Computed values

compound	symmetry	system	theory	remark	θ_D from the mean sound velocity [K]
Nb7Ti	I4/mmm	-	HSEsol	-	219.0
NiAg7	Fm-3m	-	r²SCAN	-	245.3
Y2ScIrAl3Sn2	Amm2, no. 38	-	GGA-PBEsol	-	371.9
MnAg3	Pm-3m	-	GGA-PBEsol	not the ground state	237.0
Mg5Ag6In	Immm, no. 71	-	r²SCAN	-	256.2
ZrCdAl2	P4/mmm, no. 123	at the lattice parameters of ZrGaAl2	HSE	-	484.9
Sr2CdGeN	P2_1/m, no. 11	-	r²SCAN	-	267.0
YInCO	R-3m, no. 166	-	r²SCAN	-	467.0